DFT results

Crystal, Symmetry, System, Method, Remark, Result, experimental value
rhombohedral Mn₃LaBa₄O₁₂, R3̄m, T = 300 K, r2SCAN+U, "metallic, and in good metals electrons carry most of the heat; the lattice part leaves out scattering by electrons, so may be too high", lattice thermal conductivity (a) 1.3 W/(m K); lattice thermal conductivity (b) 1.3 W/(m K); lattice thermal conductivity (c) 1.3 W/(m K), -
monoclinic W₂BaO₆, C2/m, T = 600 K, r2SCAN+U, -, lattice thermal conductivity (a) 2.2 W/(m K); lattice thermal conductivity (b) 2.3 W/(m K); lattice thermal conductivity (c) 1.2 W/(m K), -
triclinic NbP₂S₆, P1, T = 300 K, r2SCAN+rVV10, -, lattice thermal conductivity 3.9 W/(m K); isotopically pure lattice thermal conductivity 3.9 W/(m K); lattice thermal conductivity in 100 nm grains 2.5 W/(m K); lattice thermal diffusivity 2.5 mm²/s; isochoric heat capacity 1.58 MJ/(m³ K); heat capacity weighted anharmonic linewidth percent of frequency 1.5, -
cubic MoMgRa₂O₆, Fm3̄m, T = 600 K, DFT (r2SCAN), -, lattice thermal conductivity 2.8 W/(m K); isotopically pure lattice thermal conductivity 2.8 W/(m K); lattice thermal conductivity in 100 nm grains 2.2 W/(m K); lattice thermal diffusivity 1.0 mm²/s; isochoric heat capacity 2.80 MJ/(m³ K); heat capacity weighted anharmonic linewidth percent of frequency 5.6, -
tetragonal AlGaZnSe₄, I4̄, T = 600 K, DFT (r2SCAN), -, lattice thermal conductivity 4.5 W/(m K); isotopically pure lattice thermal conductivity 4.5 W/(m K); lattice thermal conductivity in 100 nm grains 2.7 W/(m K); lattice thermal diffusivity 2.7 mm²/s; isochoric heat capacity 1.68 MJ/(m³ K); heat capacity weighted anharmonic linewidth percent of frequency 1.9, -
monoclinic SnNa₂O₃, C2/c, T = 600 K, DFT (r2SCAN), -, lattice thermal conductivity 2.8 W/(m K); isotopically pure lattice thermal conductivity 2.8 W/(m K); lattice thermal conductivity in 100 nm grains 2.4 W/(m K); lattice thermal diffusivity 0.86 mm²/s; isochoric heat capacity 3.26 MJ/(m³ K); heat capacity weighted anharmonic linewidth percent of frequency 4.3, -
orthorhombic Nd₄N₂Te₃, Pnma, T = 600 K, r2SCAN+rVV10, -, lattice thermal conductivity 0.75 W/(m K); isotopically pure lattice thermal conductivity 0.76 W/(m K); lattice thermal conductivity in 100 nm grains 0.69 W/(m K); lattice thermal diffusivity 0.51 mm²/s; isochoric heat capacity 1.48 MJ/(m³ K); heat capacity weighted anharmonic linewidth percent of frequency 3.9, -
orthorhombic Ti₃O₃N₂, Cmc2₁, T = 600 K, DFT (r2SCAN), -, lattice thermal conductivity (a) 4.8 W/(m K); lattice thermal conductivity (b) 4.0 W/(m K); lattice thermal conductivity (c) 4.4 W/(m K), -
tetragonal Cd₃Mg₂Se₅, I4̄m2, T = 300 K, r2SCAN+rVV10, -, lattice thermal conductivity 4.7 W/(m K); isotopically pure lattice thermal conductivity 4.8 W/(m K); lattice thermal conductivity in 100 nm grains 2.6 W/(m K); lattice thermal diffusivity 3.3 mm²/s; isochoric heat capacity 1.43 MJ/(m³ K); heat capacity weighted anharmonic linewidth percent of frequency 1.5, -
Ca2ScSbO6, P21/c, at 600 K, DFT (r2SCAN), -, lattice thermal conductivity 3.6 W/(m K); isotopically pure lattice thermal conductivity 3.6 W/(m K); lattice thermal conductivity in 100 nm grains 3.0 W/(m K); lattice thermal diffusivity 1.1 mm²/s; isochoric heat capacity 3.17 MJ/(m³ K); heat capacity weighted anharmonic linewidth percent of frequency 4.3, -
tetragonal In₂CdGeN₄, I4̄2m, T = 300 K, DFT (r2SCAN), -, lattice thermal conductivity (a) 37 W/(m K); lattice thermal conductivity (b) 37 W/(m K); lattice thermal conductivity (c) 33 W/(m K), -
RbCr5S8, C2/m, at 600 K, DFT (r2SCAN), -, lattice thermal conductivity (a) 1.7 W/(m K); lattice thermal conductivity (b) 5.2 W/(m K); lattice thermal conductivity (c) 1.4 W/(m K), -
orthorhombic ZnLi₂SiO₄, Pmn2₁, T = 300 K, DFT (r2SCAN), -, lattice thermal conductivity (a) 19 W/(m K); lattice thermal conductivity (b) 11 W/(m K); lattice thermal conductivity (c) 17 W/(m K), -
orthorhombic SnCu₂S₃, Cmc2₁, T = 300 K, DFT (r2SCAN), -, lattice thermal conductivity (a) 6.9 W/(m K); lattice thermal conductivity (b) 6.7 W/(m K); lattice thermal conductivity (c) 7.6 W/(m K), SnCu2S3 (phase not stated): thermal conductivity 2.8 W/(m K) (sample with excess S)
monoclinic MoHfO₄, C2/m, T = 300 K, r2SCAN+U, -, lattice thermal conductivity 25 W/(m K); isotopically pure lattice thermal conductivity 25 W/(m K); lattice thermal conductivity in 100 nm grains 14 W/(m K); lattice thermal diffusivity 9.5 mm²/s; isochoric heat capacity 2.61 MJ/(m³ K); heat capacity weighted anharmonic linewidth percent of frequency 1.3, -
orthorhombic SnBa₂, Pnma, T = 300 K, DFT (r2SCAN), -, lattice thermal conductivity (a) 0.75 W/(m K); lattice thermal conductivity (b) 0.80 W/(m K); lattice thermal conductivity (c) 0.82 W/(m K), -
orthorhombic In₂SiO₅, Pnnm, T = 600 K, DFT (r2SCAN), -, lattice thermal conductivity (a) 2.4 W/(m K); lattice thermal conductivity (b) 3.5 W/(m K); lattice thermal conductivity (c) 3.5 W/(m K), -
YGeF7, P21/c, at 600 K, DFT (r2SCAN), -, lattice thermal conductivity 1.8 W/(m K); isotopically pure lattice thermal conductivity 1.8 W/(m K); lattice thermal conductivity in 100 nm grains 1.7 W/(m K); lattice thermal diffusivity 0.62 mm²/s; isochoric heat capacity 3.00 MJ/(m³ K); heat capacity weighted anharmonic linewidth percent of frequency 5.2, -
half-Heusler ZrNiSn, F-43m, at 300 K, DFT (r2SCAN), -, lattice thermal conductivity 18 W/(m K); isotopically pure lattice thermal conductivity 20 W/(m K); lattice thermal conductivity in 100 nm grains 11 W/(m K); lattice thermal diffusivity 8.8 mm²/s; isochoric heat capacity 2.04 MJ/(m³ K); heat capacity weighted anharmonic linewidth percent of frequency 0.53, "thermal conductivity 11.4 W/(m K) (half-Heusler, 298 K)"
monoclinic Al₂Cu₂TeSe₃, C2, T = 600 K, DFT (r2SCAN), -, lattice thermal conductivity 2.6 W/(m K); isotopically pure lattice thermal conductivity 2.6 W/(m K); lattice thermal conductivity in 100 nm grains 1.5 W/(m K); lattice thermal diffusivity 1.4 mm²/s; isochoric heat capacity 1.77 MJ/(m³ K); heat capacity weighted anharmonic linewidth percent of frequency 4.6, -
rhombohedral CrMn₃S₆, R3̄, T = 300 K, DFT (r2SCAN), "metallic, and in good metals electrons carry most of the heat; the lattice part leaves out scattering by electrons, so may be too high", lattice thermal conductivity 2.4 W/(m K); isotopically pure lattice thermal conductivity 2.4 W/(m K); lattice thermal conductivity in 100 nm grains 1.9 W/(m K); lattice thermal diffusivity 1.2 mm²/s; isochoric heat capacity 2.07 MJ/(m³ K); heat capacity weighted anharmonic linewidth percent of frequency 3.2, -
D019 SnNi₃, -, T = 600 K, DFT (r2SCAN), "metallic, and in good metals electrons carry most of the heat; by r2SCAN, their part is 64 W/(m K) at 300 K; the lattice part leaves out scattering by electrons, so may be too high", lattice thermal conductivity 3.3 W/(m K); isotopically pure lattice thermal conductivity 3.3 W/(m K); lattice thermal conductivity in 100 nm grains 2.8 W/(m K); lattice thermal diffusivity 1.0 mm²/s; isochoric heat capacity 3.25 MJ/(m³ K); heat capacity weighted anharmonic linewidth percent of frequency 3.3, -
rhombohedral ZrMnF₆, R3̄, T = 300 K, r2SCAN+U, -, lattice thermal conductivity 1.5 W/(m K); isotopically pure lattice thermal conductivity 1.5 W/(m K); lattice thermal conductivity in 100 nm grains 1.5 W/(m K); lattice thermal diffusivity 0.71 mm²/s; isochoric heat capacity 2.16 MJ/(m³ K); heat capacity weighted anharmonic linewidth percent of frequency 7.5, -
Mg2GeS4, I-42m, at 600 K, DFT (r2SCAN), -, lattice thermal conductivity (a) 2.8 W/(m K); lattice thermal conductivity (b) 2.8 W/(m K); lattice thermal conductivity (c) 3.8 W/(m K), -
Ba3CuPtO6, C2/c, at 600 K, DFT (r2SCAN), -, lattice thermal conductivity 2.5 W/(m K); isotopically pure lattice thermal conductivity 2.5 W/(m K); lattice thermal conductivity in 100 nm grains 2.0 W/(m K); lattice thermal diffusivity 0.98 mm²/s; isochoric heat capacity 2.51 MJ/(m³ K); heat capacity weighted anharmonic linewidth percent of frequency 3.8, -
trigonal PtPdTeO₆, P3̄1c, T = 600 K, DFT (r2SCAN), -, lattice thermal conductivity (a) 8.8 W/(m K); lattice thermal conductivity (b) 8.8 W/(m K); lattice thermal conductivity (c) 4.5 W/(m K), -
trigonal Be₂MgP₂, P3̄m1, T = 300 K, DFT (r2SCAN), -, lattice thermal conductivity (a) 15 W/(m K); lattice thermal conductivity (b) 15 W/(m K); lattice thermal conductivity (c) 11 W/(m K), -
perovskite LuLaO₃, -, T = 300 K, DFT (r2SCAN), -, lattice thermal conductivity 2.8 W/(m K); isotopically pure lattice thermal conductivity 2.8 W/(m K); lattice thermal conductivity in 100 nm grains 2.0 W/(m K); lattice thermal diffusivity 1.2 mm²/s; isochoric heat capacity 2.39 MJ/(m³ K); heat capacity weighted anharmonic linewidth percent of frequency 4.1, -
tetragonal NbYO₄, I4₁/amd, T = 300 K, DFT (r2SCAN), -, lattice thermal conductivity 3.4 W/(m K); isotopically pure lattice thermal conductivity 3.4 W/(m K); lattice thermal conductivity in 100 nm grains 2.9 W/(m K); lattice thermal diffusivity 1.5 mm²/s; isochoric heat capacity 2.20 MJ/(m³ K); heat capacity weighted anharmonic linewidth percent of frequency 4.4, -
Rb3CuO2, P21/c, at 300 K, DFT (r2SCAN), -, lattice thermal conductivity (a) 0.76 W/(m K); lattice thermal conductivity (b) 0.73 W/(m K); lattice thermal conductivity (c) 0.69 W/(m K), -
GeV2O6, P-1, at 300 K, r2SCAN+U, -, lattice thermal conductivity 14 W/(m K); isotopically pure lattice thermal conductivity 14 W/(m K); lattice thermal conductivity in 100 nm grains 9.0 W/(m K); lattice thermal diffusivity 4.9 mm²/s; isochoric heat capacity 2.86 MJ/(m³ K); heat capacity weighted anharmonic linewidth percent of frequency 1.9, -
tetragonal Fe₂Nd₂O₃Se₂, I4/mmm, T = 600 K, DFT (r2SCAN), -, lattice thermal conductivity (a) 2.6 W/(m K); lattice thermal conductivity (b) 2.6 W/(m K); lattice thermal conductivity (c) 0.66 W/(m K), -